DFT results

Ga2B3NAs4 (space group No. 160) was studied in PBEsol, where its volume per atom equals 15.5 Å^3/atom. Within HSE06, LiNbIrTl (space group F-43m) is found to have an electron effective mass m* of 0.40 m0. Within PBEsol+D3, BiOF (space group No. 166) (shear strain of +3% between the [1-100] and [0001] directions) is found to have a directional harmonic mean hole mass ⟨1/m_h*⟩⁻¹ of 1.528 m0, a strain energy per atom of 1.761 meV/atom and a τ_shear of 1.248 GPa. Within PBEsol, CaMn3SiGe3O12 (space group R-3) (remark: not the ground state) is found to have a B_0 of 205 GPa. MoNi4Pd2Zn (space group No. 115) was studied in HSE06, where its calculated electronic band gap equals 0.00 eV. Mg2Cu (space group No. 225) was studied in EAM (force field), where its B_0 equals 35 GPa. PtGe (space group No. 194) (lattice parameters set to ZrGe values) was studied in TPSS (remark: doubtful), where its average v_F equals 6.532 10⁵ m/s. Within PET-OMat-S (machine-learned potential), Ti4RuAlC2 (space group No. 187) is found to have a minimum optical phonon frequency ω_min at the Γ point (imaginary modes negative) of 68.05 cm^-1.